Crystal, Space group, System, Functional, Remark, Result
AlFBrI, R3m, on the lattice of ScFBrI, rVV10, -, lowest optical phonon at the zone centre (negative if imaginary) -206.1 cm⁻¹
monoclinic aluminium niobate, -, (001) plane strained biaxially by +2%, revPBE0, -, computed band gap 5.9 eV
ordered KBa0.5Sr0.5I3, C2/m, -, r²SCAN, -, volume 46 Å³/atom
lithium aluminum disulfide, P6_3/mmc, -, evGW@r²SCAN, -, computed smallest direct gap 4.300 eV
Ta2Zr2GeSi, P4mm, -, r²SCAN, -, lowest optical phonon at the zone centre (negative if imaginary) 45.01 cm⁻¹
ordered Cd0.25Zn0.75Se0.5Te0.5, Cm, -, PET-MAD-S 1.6+D3(BJ) (machine-learned potential), without LO-TO splitting, highest zone-center phonon 213 cm-1
PbCl2F, I4/mmm, -, vdW-DF3-opt2, doubtful: it includes the strain energy of another functional's geometry, formation energy -1.3 eV/atom
Sr2AlO3H, I4mm, external pressure of 6 GPa, GGA-PBEsol, without LO-TO splitting, highest zone-center phonon 1006 cm-1
La2BCl, R-3m, -, MACE-MPA-0 (machine-learned potential), -, bulk modulus 46 GPa
LaPdAg2 intermetallic, R3m, -, r²SCAN, -, density 8.524 g/cm³; mean distance to the nearest neighbour 2.837 Å; lattice constant a 4.649 Å; lattice constant c 14.40 Å; mean distance from the Ag site to its first shell of neighbours 2.919 Å
Co2NiAl, P4/mmm, -2% uniaxial strain along [110], HSE03, -, lowest optical phonon at the zone centre (negative if imaginary) 172.9 cm⁻¹
SrHN, Cmcm, -, GGA-PBEsol, doubtful, static dielectric constant 13